Calculated properties

[HSE06] InP, antimony at the indium position: shortest Sb–P bond length, q = +1 = 2.57 Å, off-centre displacement of the Sb atom at charge +1 = 0.08 Å, shortest Sb–P bond length, q = 0 = 2.60 Å, off-centre displacement of the Sb atom at charge 0 = 0.40 Å